Simulation summary

[r2SCAN] YLiO₂ (P6₃/mmc): formation energy = -3.1 eV/atom
[PET-OMAD-S (machine-learned potential)] YPS (Pnma): formation energy = -1.7 eV/atom
[PBEsol] Pb₄Bi₂O (I4/mmm): formation energy = -0.2 eV/atom
[r2SCAN] Rh₃PtCu₄ (P2/m): formation energy = 0.0 eV/atom
[MACE-MPA-0 (machine-learned potential)] Co₃In₂B₂ (Cmmm): formation energy = 0.0 eV/atom
[HSE06] Mo₄Ir (I4/m): formation energy = 0.1 eV/atom
[rev-vdW-DF2] Hf₂Sn₃S₁₀ (C2/m): formation energy = -0.9 eV/atom
[MACE-MPA-0 (machine-learned potential)] Mg₂GeO₄ (I4̄2d): formation energy = -2.4 eV/atom
[SevenNet-l3i5 (machine-learned potential)] ZnS2O7 (P-1): formation energy = -1.3 eV/atom
[LDA] ordered SnS₁.₅Te₀.₅ (P3m1): formation energy = -0.4 eV/atom
[r2SCAN] Ni₃AgCu₂Al₂ (Pmmm): formation energy = -0.3 eV/atom
[MACE-MPA-0 (machine-learned potential)] Zr₂Nb₂Cr₆CoNi (P2/m): formation energy = -0.1 eV/atom
[HSE06] CoCuAs (P4/nmm) (remark: doubtful: it includes the strain energy of another functional's geometry): formation energy = -0.1 eV/atom
[RPA@r2SCAN] RhTeBr (P3m1): formation energy = -0.6 eV/atom
[LDA] SrCoMgGa₂ (P4/mmm): formation energy = -0.3 eV/atom
[HSE06] Bi2SbS4 (Imma): formation energy = -0.2 eV/atom